DFT results

Compound, Space group, Method, Result
calcium hypophosphite, C2/c, r2SCAN+rVV10, hole DOS mass m_dh 3.8 m0; valence band effective density of states N_v at 300 K 1.9e+20 cm^-3; valence-band separation E_v1 − E_v2 0.14 eV
indium monoselenide, C2/m, r2SCAN+rVV10, hole DOS mass m_dh 1.8 m0; valence band effective density of states N_v at 300 K 6.2e+19 cm^-3; valence-band separation E_v1 − E_v2 0.39 eV
In2TeSe2, C2/m, r2SCAN+rVV10, hole DOS mass m_dh 1.1 m0; valence band effective density of states N_v at 300 K 2.9e+19 cm^-3; valence-band separation E_v1 − E_v2 0.43 eV
Sb₂OSeS, C2/m, r2SCAN+rVV10, hole DOS mass m_dh 2.5 m0; valence band effective density of states N_v at 300 K 1e+20 cm^-3; valence-band separation E_v1 − E_v2 0.02 eV
PoS₂, C2/m, r2SCAN+rVV10, hole DOS mass m_dh 0.55 m0; valence band effective density of states N_v at 300 K 1e+19 cm^-3; valence-band separation E_v1 − E_v2 0.55 eV
MnAuCl₄, C2/c, r2SCAN+U+rVV10, hole DOS mass m_dh 10 m0; valence band effective density of states N_v at 300 K 8.4e+20 cm^-3; VB1–VB2 splitting in the spin channel of the VBM 0.00 eV
SiAsH, Pm, r2SCAN+rVV10, hole DOS mass m_dh 1.3 m0; valence band effective density of states N_v at 300 K 3.7e+19 cm^-3; valence-band separation E_v1 − E_v2 0.41 eV
RbLiPbSe2, C2/m, r2SCAN+rVV10, hole DOS mass m_dh 4.3 m0; valence band effective density of states N_v at 300 K 2.2e+20 cm^-3; valence-band separation E_v1 − E_v2 0.17 eV